Computed values

r2SCAN+rVV10 run on short-circuited IrAl(110)/Hf0.5Zr0.5O2(001)/IrAl(110) capacitor with a ferroelectric Pca2_1 film, 8 cation planes thick, ordered alloy, CsCl-type IrAl strained to fit the film, abrupt single-domain model, polarization counted from cubic fluorite, polarized from bottom to top, with one O vacancy in the outermost layer at the top interface, one per 79 Å², neutral cell, planes counted from the interface that the polarization points away from (remark: not checked against measurements) finished: g(EF) for cation layer 1 = 0.053 per eV per cation, g(EF) for cation layer 2 = 0.0019 per eV per cation, g(EF) for cation layer 3 = 0.00015 per eV per cation, g(EF) for cation layer 4 = 9.2e-06 per eV per cation, g(EF) for cation layer 5 = 2.2e-05 per eV per cation, g(EF) for cation layer 6 = 0.00030 per eV per cation
ωB97M-V//ωB97X-D3(BJ) run on gaseous HfF4(NMe3), name: tetrafluoro(trimethylamine)hafnium finished: energy change on geometry relaxation after vertical ionization of the neutral (cation breaks into loosely associated fragments) = -1.96 eV
RPBE run on B substituting for Si at the (114)[1-10] symmetric tilt grain boundary in C11b MoSi2, one solute atom per 0.81 nm² (remark: not checked against measurements) finished: solute segregation energy to the energetically preferred site from a substitutional site in bulk MoSi2 (negative if bound) = -1.39 eV
r2SCAN+rVV10 run on bare Rh(111), C atom (bonded to 2 O and C) of intact adsorbed acetic acid, coverage 1.01 per nm² finished: shortest C-O bond distance = 1.24 angstrom, max. C-O bond distance = 1.31 angstrom, r(C-C) = 1.49 angstrom, height relative to the topmost heavy atom of the surface before adsorption = 3.1 angstrom
RPBE//rev-vdW-DF2 run on PtAl2 (#225), (2 1 1)-oriented surface (remark: not checked against measurements; the surface reconstructs far from this termination) finished: vacuum work function = 4.17 eV
HSE06 on r2SCAN geometries run on amorphous In-Ga-Zn oxide (In:Ga:Zn = 5:1:6), O atom (bonded to 2 In and 1 Zn at 1.92 to 2.12 Å), defect-free, quenched sample 3 (remark: such values missed their lab check; a learned potential made the glass) finished: C_Q (e²qQ/h) of ¹⁷O = -5.84 MHz
HSE06 run on 4H-SiC, P(Si)-N(i) complex, 4H polytype, charge +1, spin 1/2, on the quasi-cubic site of Si, about C1 symmetry, nucleus: P with 4 C at 1.73 to 1.82 Å, part of the defect, 1.73 Å from the atom with the most spin (remark: the isotropic part lacks core polarization) finished: isotropic ³¹P hyperfine coupling constant = -77.6 MHz, ³¹P anisotropic hyperfine coupling constant b (A∥ = a + 2b) = -3.56 MHz
a collision-limit estimate on r2SCAN-D4//PBE0-D3(BJ) run on gas-phase reaction Fe(CO)4(thf) → Fe(CO)3(thf) + CO, thf: tetrahydrofuran (remark: not checked against measurements; a ground state's spin is unsure) finished: upper-bound log10 k(p→∞) at 200 °C, with k in s⁻¹ = 4.8, upper-bound log10 k(p→∞) at 300 °C, with k in s⁻¹ = 7.4, upper-bound log10 k(p→∞) at 400 °C, with k in s⁻¹ = 9.2
rev-vdW-DF2 run on surface reaction cyclo[CH2CH2CH2CH2CH2](ads) → cyclo[CH2CH2CH2CH2CH](ads) + H(ads) on HfN(100) with mixed Hf/N termination (remark: this method missed its lab check; the program warned about an electronic state) finished: forward activation barrier from the adsorbed reactant = 1.26 eV, apparent activation energy relative to the gas-phase reactant = 0.78 eV
B2GP-PLYP-D3(BJ)//ωB97X-D3(BJ) run on gas-phase ion-pair formation e⁻ + tBuOH → tBu⁺ + OH⁻ + e⁻, parent molecule: tert-butanol (remark: not checked against measurements) finished: thermochemical threshold at 0 K = 8.92 eV
ωB97M-V/SMD//B3LYP-D4 with no outer waters run on [Cu(C4H4NO2)(H2O)] in aqueous solution, linear, singlet, ligand bound by 1 amide N; ligand, in any protonation state: succinimidate finished: IAO partial charge of Cu = 0.68 e, intrinsic atomic orbital charge on the succinimidate ligand = -0.79 e, net charge on the water ligand from IAO population analysis = 0.11 e, IAO charge on the most positive H = 0.447 e
r2SCAN on r2SCAN+rVV10 geometries run on the 180° domain wall on (11-20) in R3c LiNb0.864Ta0.136O3, the Y wall, one random arrangement of 220 sites (remark: not checked against measurements) finished: DW energy = 158 mJ/m², mean areal energy barrier for flat-wall motion over one step = 37 mJ/m²
r2SCAN+rVV10 run on phosphosilicate glass with one P to eight Si (modelled as Si32P4O74), reaction P-O + H2 → P-H + H-O of one molecule with one P-O bond, at one 1.55 Å bond picked for a low transition state, with the attacked P bonded to 4 O, and the leaving O to 1 P and 1 Si at an angle of 147° to the bond, at the transition state (remark: the glass is a bond-switching model; the highest of 2 saddles; the H passes by way of another atom; a higher saddle may lie on the way) finished: q_Bader(attacked P) = 3.69 e, atoms-in-molecules (AIM) net charge of the leaving oxygen = -1.58 e, Bader charge of the molecule's attacking hydrogen = -0.47 e, Bader charge on the transferred H atom = 0.49 e
r2SCAN+rVV10 run on Na2Si2O5 in the amorphous state, reaction Na-O + H2O → Na-OH + H-O of one molecule with one Na-O bond, at one 2.33 Å bond picked as typical, with the attacked Na bonded to 5 O, and the leaving O to 1 Si and 3 Na at angles of 94°, 101° and 113° to the bond, with the molecule beside it, before it reacts (remark: a learned potential made the glass; other bonds change too) finished: distance between the attacked Na and the leaving O = 2.30 angstrom, internuclear distance r between the attacked sodium and the oxygen of the attacking molecule = 2.30 angstrom, O(molecule)–H(transferred) distance = 0.97 angstrom, internuclear distance r from the migrating H to the leaving-group O = 3.55 angstrom
transition-state theory on rev-vdW-DF2//r2SCAN+rVV10 (no better than guessing on published processes) run on amorphous MoO3 with 4.1 OH per nm² (a model of molybdenum's native oxide) versus amorphous HfO2 with 6.7 OH per nm², initial uptake of MoO2Cl2 after the inhibitor butanethiol (100 Pa; a layer with a one-molecule gap in each cell wherever it stays), precursor at 10 Pa (remark: this method missed its lab check on sticking probabilities; first steps on ideal surfaces, not a film's selectivity; one patch of a glass that a learned potential made; the limits are for a further step that takes 1 s or no time; this approach missed its lab check on selectivity; uptake on oxidised Mo is rough) finished: lower limit of log10 of the uptake rate on oxidized Mo over that on HfO2 at 250 °C = -7.1, upper limit of log10 of the uptake rate on oxidized Mo over that on HfO2 at 250 °C = -1.0
r2SCAN+rVV10 on r2SCAN geometries run on bare W(100), one impact of a neutral 15 eV He atom, incident along the normal, on a line that passes 1.81 Å from W at the top and 1.89 Å from W at the top, slab at 0 K (remark: not checked against measurements; one trajectory, not a mean) finished: lasting energy change (of the relaxed slab holding the He and whatever left it, at rest, over the untouched slab and the free projectile) = 5.71 eV
HSE06 run on diamond-cubic Ge (#227), H(i) center, ground-state structure at each charge state q finished: ε(+1/-1) − E_VBM at ΔV/V = -1.5% (hydrostatic) = 0.422 eV, ε(+1/-1) − E_VBM at ΔV/V = +1.5% (hydrostatic) = 0.477 eV, (+1/-1) transition level above the valence band maximum under -2% biaxial (001) in-plane strain, for the lowest-energy orientation = 0.297 eV, (+1/-1) transition level above the valence band maximum under +2% biaxial (001) in-plane strain, for the lowest-energy orientation = 0.315 eV, CTL (+1/-1) from the valence band edge at -1% strain, [110] uniaxial loading, most favourable orientation = 0.377 eV, CTL (+1/-1) from the valence band edge at +1% strain, [110] uniaxial loading, most favourable orientation = 0.425 eV
r2SCAN + T-matrix and Boltzmann transport run on diamond (C), Sr(C) center, charge state -1, 1 unpaired electron, free-carrier scattering neglected, defect concentration 1 × 10²⁰ cm⁻³ (remark: this method missed its lab check on dopants that give free carriers; leaves out scattering by the defect's spin or reorientation; its structure depends on the supercell's size) finished: mean phonon-defect scattering rate at 4 THz (force-constant perturbation only) = 15 ns⁻¹, mean phonon-defect scattering rate at 6 THz (force-constant perturbation only) = 440 ns⁻¹, mean phonon-defect scattering rate at 8 THz (force-constant perturbation only) = 290 ns⁻¹, mean phonon-defect scattering rate at 12 THz (force-constant perturbation only) = 190 ns⁻¹, mean phonon-defect scattering rate at 16 THz (force-constant perturbation only) = 170 ns⁻¹, mean phonon-defect scattering rate at 24 THz (force-constant perturbation only) = 140 ns⁻¹
LDA on r2SCAN geometries run on Ir (Fm-3m), coherent twin boundary on (111) (remark: not checked against measurements) finished: fault energy per unit area = 187 mJ/m²
transition-state theory on optB88-vdW//r2SCAN+rVV10 run on amorphous SiO2 with 4.1 OH per nm², reaction O-H* + HfCl4 → O-HfCl3* + HCl at a full inhibitor layer of dichlorodimethylsilane (bound by SiMe2Cl2 + H* → SiC2H6Cl* + HCl; 2.8 per nm²), 1.45 nm² cell, gas at 10 Pa (remark: not checked against measurements; one patch of a glass that a learned potential made; the slab has a lower form; with estimated vibrations) finished: Arrhenius parameter Ea for the rate constant from the adsorbed state at 250 °C = 0.70 eV, decadic logarithm of the rate coefficient in s⁻¹ for reaction out of the adsorbed state at 250 °C = 6.4, log kb (base 10, backward reaction, s⁻¹) at 250 °C = 9.7, activation energy from the local Arrhenius slope for gaseous product desorption at 250 °C = 0.37 eV, common logarithm of k_des in s⁻¹ for the volatile product at 250 °C = 12.0, log10 of the reactive uptake coefficient at 250 °C = -5.4
r2SCAN+rVV10//rev-vdW-DF2 run on reaction Si(CH3)(N(C(CH3)(NCH(CH3)2))(CH(CH3)2))* → iPr-amd* + SiCH3* on Co(0001), iPr-amd: N,N'-diisopropylacetamidinate (remark: the same calculation in rev-vdW-DF2 missed its lab check; its magnetic state may differ from rev-vdW-DF2's) finished: forward activation barrier from the adsorbed reactant = 0.28 eV
HSE06 on r2SCAN+rVV10 geometries run on monoclinic (P21/c) Hf0.5Zr0.5O2 with Ge on 3.12% of the cation sites and uncompensated vacancies on 3.12% of the O sites, stress-free, one quasi-random Zr16Hf15GeO62 cell (remark: not checked against measurements) finished: energy referenced to the polar Pca21 structure = -65.9 meV per formula unit
ωB97M-V//ωB97X-D3(BJ) run on gas-phase dissociative ionization e⁻ + IrCp(CO)(PH3) → IrCp(PH3) + CO⁺ + 2 e⁻ (remark: not checked against measurements) finished: thermochemical threshold at 0 K = 17.09 eV
ωB97M-V/SMD//B3LYP-D4 run on cleavage of the Ge–Si bond by NH3 in water for the GeH2(SiH3)-SiH3 cluster model of SiGe, 1 M etchant, +3 explicit H2O, direct reaction, no adduct formed (remark: this method missed its lab check; ωB97M-V's barriers for Ge and SiGe are far above those from measured etch rates) finished: ΔG‡ component at 25 °C from the electronic energy in vacuum = 145.2 kJ mol⁻¹, implicit solvation term in ΔG‡ (25 °C) = -13.5 kJ mol⁻¹, ZPE contribution to ΔG‡ at 25 °C = -8.7 kJ mol⁻¹, thermal enthalpy part of the Gibbs energy barrier at 25 °C = -1.7 kJ mol⁻¹, −TΔS‡ at 25 °C = 54.7 kJ mol⁻¹